Calculated properties

Crystal & System & Method & Remark & Effective formation energy for the stoichiometric composition of the bulk at 300 °C, relative to that bulk [eV] \\
\hline
Zr adatom on the CuAl$_2$-type Zr$_2$Si(110) surface with Zr termination & ideal cut, lowest-energy termination & RPBE & not checked against measurements; this ideal face wouldn't be stable in equilibrium & 1.08 \\